Simulation summary

Q: What does HSE12 give for Ta2Re (space group I4/mmm)?
A: The computed band gap is 0.00 eV.

Q: What does HSE06 hybrid DFT give for PbZn2SeTe2 (space group P3m1)?
A: The computed band gap is 1.09 eV.